First-principles data

When Se_Zn in zinc silicate-II (1 of 12 replaced) is calculated with HSE06, the calculated maximum bandgap in the neighbourhood of the Fermi energy is 2.957 eV and the calculated energy gap between occupied and unoccupied states is 2.957 eV. In experiments on undoped Zn2SiO4 (willemite, R-3), the band gap is 5.4 eV.
When the (010) surface of Y2IrSi2 in C2/m (8.3 Å film) is calculated with r2SCAN, the ⟨dNN⟩ is 2.578 Å, the film thickness measured between the outermost atomic centers is 6.706 Å and the smallest interatomic separation is 2.284 Å.
When InAlSb2 in P-4m2 is calculated with PBEsol+D3, the calculated Eg is 0.43 eV.
When MgHgTe2 in C2/c is calculated with PBEsol, the enthalpy of formation is -0.42 eV/atom.
When the (010) MgY3Ir3Zn2 surface in Amm2 (t_film = 6.1 Å) is calculated with r2SCAN, the γ_surf is 1.53 J/m2.
We ran MVS on the (100) surface of TaIrNiZn in I-4m2 (3.9 Å film) and found that its D(E) averaged from about 0.2 eV below to about 0.2 eV above EF is 0.434 states/eV per atom.
We ran HSE06 on a neutral Mg vacancy (6-fold site) in Mg3ZnSn2O8 in Imm2 (28-atom cell) (remark: doubtful) and found that its calculated maximum bandgap in the neighbourhood of the Fermi energy is 1.546 eV.
We ran r²SCAN+D3(BJ)-ATM on neutral v_Hf in HfTaS2Te2 in P3m1 (24-site supercell) and found that its D(E) averaged from about 0.4 eV below to about 0.4 eV above EF is 0.498 states/eV per atom.
We ran HSEsol+SOC on neutral v_Se (site 2 of 6) in a sheet of SnPt3S2Se6 (36-site supercell) and found that its calculated maximum bandgap in the neighbourhood of the Fermi energy is 1.078 eV and its calculated energy gap between occupied and unoccupied states is 1.078 eV.
We ran TASK on cinnabar-type mercury selenide in P3221 and found that its calculated maximum bandgap in the neighbourhood of the Fermi energy is 1.817 eV and its calculated energy gap between occupied and unoccupied states is 1.817 eV. Measurements on HgSe (F-43m) find a band gap of 0.0 eV (zero-gap material).
We ran HSEsol on the (010) TiSi3C4 surface in Cm (t_film = 4.7 Å) and found that its calculated direct band gap is 0.833 eV.
We ran PBEsol on VMoP2 in P-3m1 and found that its bulk modulus K is 214 GPa.
We ran PBEsol on a neutral Mg-on-Zn antisite (8-fold site) in BaMg6Zn4 in P-6m2 (33-atom cell) and found that its D(E) averaged from about 0.4 eV below to about 0.4 eV above EF is 0.417 states/eV per atom.
We ran PBEsol+DMFT on a neutral O vacancy (next to 2 Rh and 1 Te) in MnRh2TeO8 in P2/m (24-atom cell) and found that its highest long-lived on-site d-electron moment in the paramagnetic (PM) phase is 2.965 Bohr magnetons and its instantaneous d-shell moment (maximum over sites) is 3.144 Bohr magnetons.
When TaPd2 in Immm is calculated with r2SCAN, the D(E) averaged from about 0.4 eV below to about 0.4 eV above EF is 0.558 states/eV per atom.
When Ti5AlSn2 in I4/mcm is calculated with PBEsol, the atomic volume is 17.6 Å^3/atom.
When RuCo2Ni3Cu2 in C2/m is calculated with PBEsol, the atomic volume is 11.0 Å^3/atom.
When the (10-10) Ni3Au2CuSn6 surface in P-3m1 (t_film = 10.6 Å) is calculated with SG4, the D(E) averaged from about 0.2 eV below to about 0.2 eV above EF is 0.543 states/eV per atom.
We ran r2SCAN on H substituting for O (site 3 of 4) in Ca3Mn2O7 in Cmc21 (1 in 28) (remark: not the ground state) and found that its substitutional energy is 2.66 eV.
When the (11-20) NaLi4NBr2 surface in R-3m (t_film = 5.7 Å) is calculated with r2SCAN, the electron affinity is 1.50 eV.
We ran BEEF-vdW on Cu substituting for Ag (next to 6 Ag and 6 Pt) in Pt2Ag3 in R-3m (1 in 21) and found that its D(E) averaged from about 0.4 eV below to about 0.4 eV above EF is 0.404 states/eV per atom.
When the (100) Ba2VS4 surface in I4/mmm (t_film = 11.5 Å) is calculated with PBEsol, the γ_surf is 0.51 J/m2.
When a sheet of CoSI in C2/m (2 monolayers) is calculated with SCAN+rVV10, the electron affinity is 4.49 eV.
When the (010) Sc2IrCoGa4 surface in Amm2 (t_film = 4.1 Å) is calculated with r2SCAN, the D(E) averaged from about 0.2 eV below to about 0.2 eV above EF is 0.837 states/eV per atom.